First-principles data

r2SCAN+rVV10 predicts that Ba5As3H (P63/mcm) has a volume per atom of 32.0 Å3/atom.